DFT-r2SCAN run on Al₃B₃As₄Sb₂ (P3m1), biaxial ε∥ = +0.75%, (0001) plane finished: length of lattice vector a = 3.839 Å, cell length c = 19.03 Å, ρ = 4.488 g cm⁻³, mean NN distance = 2.294 Å, shortest bond length from Sb to its first coordination sphere = 2.271 Å, longest center-to-vertex distance in the Sb coordination polyhedron = 2.529 Å
DFT (LDA) run on SrPbCu₂O₂Se₂ (P3m1) finished: E_form = -1.1 eV per atom